## SiO2 film on Si3N4, Si atom (bonded to 2 O at 1.61 to 1.63 Å and 2 N at 1.68 to 1.80 Å; bonded to the added O; 0.7 Å into the amorphous Si3N4 from the interface) at a Si dangling bond (backed by two N and one O) with added O (charge 0; spin moment 1 μB; at the interface) in a stack
HSE06 results
remark: one small model of the interface; a lower structure may be missing
q_Si (IAO, ground state): 1.64 e

## polar orthorhombic (Pca21) Hf0.5Zr0.5O2 with Ce on 12.5% of the cation sites, clamped to the polar phase's (111) plane at -2% biaxial strain, in its own lowest orientation, one quasi-random Hf14Zr14Ce4O64 cell
r2SCAN+rVV10 results
cell volume normalised by the number of cation sites: 33.81 Å³
average biaxial film stress σ_f (compressive negative): -7.3 GPa

## m-zirconia, Nb_Zr–O_i center, charge -2, spin 1/2, about C1 symmetry, nucleus: Zr with 7 O at 2.05 to 2.38 Å, 3.42 Å from the atom with the most spin
DD-PBE0 on HSE06 geometries results
remark: hardly checked against measurements for such a metal; the isotropic part lacks core polarization
⁹¹Zr anisotropic hyperfine coupling constant b (A∥ = a + 2b): 0.45 MHz

## amorphous indium gallium oxide with an atomic In:Ga ratio of 1:2, Ga atom (bonded to 5 O; 2.91 Å from the defect) at an O vacancy holding two H (charge +2; as one H on metal and a hydroxyl; the missing O was bonded to 2 In and 1 Ga; nearest metals Ga at 1.9 Å, In at 2.3 Å, In at 2.4 Å, In at 3.4 Å and Ga at 3.5 Å)
r²SCAN results
remark: such values missed their lab check; a learned potential made the glass; includes a lasting rearrangement of the glass; the sign means little, as η is near 1
C_Q(⁷¹Ga): 19.3 MHz
quadrupolar asymmetry: 1